Calculated properties

Crystal & Symmetry & Case & Theory & Remark & Result \\
\hline
MgHg$_{2}$ZnTe$_{4}$ & I-42m & - & r²SCAN & - & heat of formation -0.49 eV per atom \\
Sc$_{2}$NiIr & Cmmm & - & PBEsol & doubtful: it relaxed to a cell whose proportions differ from the given one's by over 8% & computed band-gap energy 0.00 eV \\
WPtCd & P4/nmm & (001) in-plane biaxial strain of +3% & LAK & - & near-Fermi-level density of states (DOS, window half-width ≈ 0.2 eV) 0.546 states/eV per atom \\
YScAuAg & F-43m & - & PBEsol & - & lowest zone-center optical phonon frequency (negative if imaginary) 51.99 cm^-1 \\
In$_{3}$Al$_{2}$AsN$_{2}$P$_{2}$ & Cm & - & r²SCAN & - & average volume per atom 19.2 A^3/atom \\
Li$_{3}$Ta$_{2}$NbO$_{9}$ & Cmmm & - & r²SCAN & - & average volume per atom 12.2 A^3/atom \\
In2GaNSb2 & P3m1 & +3% biaxial strain in the (11-20) plane, other dimensions held & HSEsol & - & near-Fermi-level density of states (DOS, window half-width ≈ 0.2 eV) 0.136 states/eV per atom \\
PtAgCu$_{2}$ & Fm-3m & - & EAM (force field) & - & average volume per atom 13.5 A^3/atom \\
Cs3RbK2Au3Cl3 & Cm & - & r²SCAN & - & average volume per atom 40.2 A^3/atom \\
Tl$_{2}$S & P-3m1 & keeping the Tl$_{2}$Se lattice & r²SCAN & - & mean distance to the closest neighbouring atom 3.000 Å; average S-site bond length (6 nearest neighbors) 3.000 Å \\
GaAlBAs3 & P3m1 & at 7.5 GPa & r²SCAN & - & lowest zone-center optical phonon frequency (negative if imaginary) 54.93 cm^-1; Tr(κ$_{L}$)/3 at 300 K 37.84 W m⁻¹ K⁻¹; phonon thermal conductivity κ$_{ph}$ in the plane normal to c at 300 K 42.38 W m⁻¹ K⁻¹; c-axis lattice thermal conductivity at 300 K 28.76 W m⁻¹ K⁻¹; direction-averaged lattice contribution to the thermal conductivity at 300 K with every element isotopically pure 38.55 W m⁻¹ K⁻¹ \\
CsCdAs & P4/nmm & - & MGGAC & - & electron band mass 0.28 m_0 \\